Within PBE+rVV10L, a sheet of W2MoS6 is found to have an electron affinity of 3.9 eV. ordered MoSe0.5Te1.5 (P3m1) (uniaxial [0001] strain of -0.8%) was studied in PBE0 (remark: doubtful: the step to a band edge, which was taken from another method's bands, may not hold here), where its calculated smallest direct gap equals 1.921 eV. YAlO3 (Imma) was studied in SevenNet-0 (machine-learned potential) (remark: without LO-TO splitting), where its highest zone-center phonon frequency equals 735 cm-1. ordered Hf0.75Zr0.25O2 (Amm2) (uniaxial [100] strain of +1.6%) was studied in PET-OMat-S (machine-learned potential), where its energy relative to the unstrained cell equals 1.939 meV/atom and its uniaxial stress, positive in tension equals 3.463 GPa.